First-principles data

Formula, Space group, System, Method, Remark, Result
Ba2CoAgC, "P4/mmm, tetragonal", at 1.5 GPa, HSE06 hybrid DFT, -, min. optical phonon freq. at Γ (imag. as negative) 28.49 cm⁻¹
L10 MnPd, "P4/mmm, tetragonal", -2.25% uniaxial strain along [110], LDA (VWN), -, calculated E_gap 0.00 eV
Ti2AlSiGe, "Imm2, orthorhombic", -, DFT (PBEsol), -, enthalpy of formation -0.55 eV per atom
ScAlIr2, "P4/mmm, tetragonal", -, PET-OMAD-S (machine-learned potential), -, volume 14.7 Å³ per atom
Nb2VMo, "P4/mmm, tetragonal", -, DFT (PBEsol), without LO-TO splitting, ω_max(Γ) 266 cm⁻¹
ordered Ta1.5Nb1.5Ru, "I4mm, tetragonal", -, PET-OMAD-S (machine-learned potential), -, max. Γ phonon freq. (computed cell) 217.0 cm⁻¹; alloy formation enthalpy from the P4/mmm parent compounds Ta3Ru and Nb3Ru 23.75 meV atom⁻¹
Ti2MoAu, P4/mmm, -, mBEEF, -, enthalpy of formation -0.44 eV per atom
ordered Ge0.25Si0.75, "P-4m2, tetragonal", +0.75% biaxial strain in the (001) plane, rSCAN, -, "strain energy per atom 1.260 meV atom⁻¹; average in-plane normal stress (+ tensile, − compressive) 1.288 GPa"
Cs2ScAlTe4, "C2, monoclinic", +1% biaxial strain in the (001) plane, DD-r²SCANH, -, calculated Eg^dir 3.743 eV
Cs2LiYI6, "Fm-3m, cubic", -, HSE06 hybrid DFT, without LO-TO splitting, ω_max(Γ) 182 cm⁻¹
MgIn2GeN4, I-42m, -1% biaxial strain in the (100) plane, r2SCAN meta-GGA, without LO-TO splitting, ω_max(Γ) 702 cm⁻¹
TaPt, "Cmcm, orthorhombic", -, HSE12s, -, "near-Fermi-level density of states (DOS, window half-width ≈ 0.2 eV) 0.520 states/eV per atom; Fermi-surface average of vF 4.222 10⁵ m/s"